Calculated properties

PET-OMat-S (machine-learned potential) predicts that Ca2ZrO4 (I4/mmm) has a V/N of 14.7 Å³/atom. DFT (PBEsol) gives Ti2ScAsO6 (R3) a computed band-gap energy of 0.00 eV. EAM (force field) predicts that PdNi3 (I4/mmm) has a lowest ω_opt(Γ) (< 0 if imaginary) of 114.6 cm^-1. PBEsol+DMFT gives SrRhO6Br (P312) a computed band-gap energy of 1.70 eV. rVV10 gives B2 FeCo (Pm-3m) (under uniaxial strain of +0.8% in the [001] direction) a net magnetic moment μ of 2.25 μB/atom. As measured, unstrained FeCo (Pm-3m) has a saturation moment per atom of 2.4 μB (nearly complete atomic order). DFT (PBEsol) gives Au4ScAs2 (P4_2/mnm) a V/N of 18.6 Å³/atom. r2SCAN meta-GGA predicts that Ba2NiCu3Si2 (P3m1) has an E_form of -0.33 eV per atom. r2SCAN meta-GGA predicts that ordered ZnPbAs1.5P0.5 (C2) has a density of 6.413 g/cm3, an average nearest-neighbour interatomic distance of 2.474 Å, a length of lattice vector a of 13.30 Å, a b of 5.903 Å, a c of 5.888 Å and a β angle of the conventional unit cell of 116.3 deg. HSE06 hybrid DFT gives Sc2SbS (R-3m) (remark: without LO-TO splitting) a maximum zone-center phonon frequency (no LO-TO splitting) of 295 cm^-1. r2SCAN+rVV10 gives Ir2Ru4Nb3Hf3 (P4/mmm) a computed band-gap energy of 0.00 eV. DFT (PBEsol) predicts that ordered Rb0.5Na0.5PbSb0.25As0.75 (Cm) (biaxially strained by -1% in the (001) plane) has a computed E_g (direct) of 0.617 eV. rSCAN predicts that In4CoMn3 (P4/mmm) has an average DOS within approximately ±0.2 eV of the Fermi level of 0.612 states/eV per atom, a spin polarization P close to the Fermi level of -41.79 % and a largest local spin magnetic moment μ_spin of 3.425 μ_B.